First-principles data

PBEsol+D3(BJ) predicts that the α-Li2O(110) surface (d_slab = 11.3 Å) (remark: doubtful: it includes the strain energy of another functional's geometry) has a surface energy per unit area of 1.59 J m⁻².
PET-OMat-S (machine-learned potential) gives the KAuCdS2(010) surface (space group P2/c, monoclinic) (d_slab = 5.3 Å) a surface energy per unit area of 0.40 J m⁻².
LDA predicts that the PdF4(100) surface (space group Fdd2, orthorhombic) (d_slab = 13.8 Å) (remark: doubtful: it includes the strain energy of another functional's geometry) has a surface energy per unit area of 1.12 J m⁻².
r2SCAN gives the Hf2Nb3C2N3(100) surface (space group C2/m, monoclinic) (d_slab = 18.4 Å) a surface energy per unit area of 3.68 J m⁻².
SOGGA predicts that the (10-10) surface of Sc4Rh2AuCu (space group R-3m) (4.0 Å film) (remark: doubtful: it includes the strain energy of another functional's geometry) has a surface energy per unit area of 1.66 J m⁻².
MACE-MPA-0 (machine-learned potential) predicts that the Si7C(100) surface (space group I-42m, tetragonal) (d_slab = 12.9 Å) has a surface energy per unit area of 1.37 J m⁻².
HSE06 predicts that the ScPd2In7(100) surface (space group I4/mmm, tetragonal) (d_slab = 9.0 Å) (remark: doubtful: it includes the strain energy of another functional's geometry) has a surface energy per unit area of 0.86 J m⁻².
r2SCAN predicts that the zircon-type ScVO4(110) surface (d_slab = 7.2 Å) has a surface energy per unit area of 0.90 J m⁻².
vdW-DF2 gives the CaNiO3(100) surface (space group I4/mcm, tetragonal) (d_slab = 7.6 Å) (remark: doubtful: it includes the strain energy of another functional's geometry) a surface energy per unit area of 0.90 J m⁻².
HSE06 predicts that the LuO2(010) surface (space group C2/m, monoclinic) (d_slab = 7.1 Å) has a surface energy per unit area of 1.45 J m⁻².
PBEsol gives the ScAlGe(100) surface (space group P4/nmm, tetragonal) (d_slab = 15.4 Å) a surface energy per unit area of 1.32 J m⁻².
HSEsol predicts that the CuSbTe(100) surface (space group Pnma, orthorhombic) (d_slab = 12.8 Å) (remark: doubtful: it includes the strain energy of another functional's geometry) has a surface energy per unit area of 0.34 J m⁻².
PBEsol gives the Pd4Au3(010) surface (space group Immm, orthorhombic) (d_slab = 3.9 Å) a surface energy per unit area of 1.71 J m⁻².
HSE06 predicts that the AuAsO4(100) surface (space group I-4, tetragonal) (d_slab = 9.0 Å) has a surface energy per unit area of 0.36 J m⁻².
HSE06 predicts that the (0001) surface of Rh2Au3Zn4 (space group P-3m1) (8.2 Å film) (remark: doubtful: it includes the strain energy of another functional's geometry) has a surface energy per unit area of 1.16 J m⁻².
LDA gives the (10-10) surface of Y3NiGa3Si2 (space group P-62m) (11.8 Å film) (remark: doubtful: it includes the strain energy of another functional's geometry) a surface energy per unit area of 1.33 J m⁻².